compound & space group & system & lab value & method & remark & result \\
\hline
Ni$_{2}$In$_{3}$ & P$\bar{3}$m1 & (0001)-oriented surface, slab thickness = 10.7 Å & - & r²SCAN+SOC & - & work function 4.22 eV \\
AuCu2AsS4 & P-42m & - & - & DFT (PBE) & - & density of states within about 0.4 eV of the Fermi level 0.498 states/eV per atom \\
cubic perovskite potassium manganese trifluoride & Pm$\bar{3}$m & Sr at the K position (Sr$_{\mathrm{K}}$), site fraction 1/8 & - & DFT (PBEsol) & doubtful & net spin moment of the cell 0.001 μB; largest spin moment on one atom 4.361 μB \\
SnGeO4 & I41md & - & - & DFT (PBEsol) & - & energy of mixing from SnO2 and GeO2 in the P42/mnm structure 41.98 meV/atom \\
TaC & F-43m & (110) surface, 11.8 Å film & - & DFT-LDA & - & calculated band gap 0.00 eV \\
CaZn$_{2}$AsBi & P3m1 & - & - & DFT (PBE) & - & lattice constant a 4.397 Å; lattice constant c 7.365 Å \\
HfZr$_{3}$O$_{8}$ & I$\bar{4}$2m & - & - & GLLB-SC & doubtful & hole mass (harmonic mean over directions) 2.166 m_e \\
silver arsenide & P6$_{3}$/mmc & neutral native As interstitial (As$_{\mathrm{i}}$), 24-atom host supercell, Ag-rich regime & - & DFT (PBE) & - & formation energy 1.28 eV \\
LiSc$_{2}$Pt & Fm$\bar{3}$m & (110)-oriented surface, slab thickness = 9.2 Å & - & r2SCAN meta-GGA & - & surface energy 1.37 J/m2 \\
GeAs3 & Im-3m & - & - & MACE-MPA-0 (machine-learned potential) & - & formation energy 0.11 eV/atom \\
dimolybdenum carbide & P$\bar{3}$m1 & (11$\bar{2}$0)-oriented surface, slab thickness = 4.6 Å & - & DFT (PBE) & - & surface energy 2.99 J/m2 \\
OII-hafnia & - & - & HfO2 (phase not stated): band gap 5.68 eV (approximate value) & r2SCAN meta-GGA & - & calculated band gap 3.94 eV \\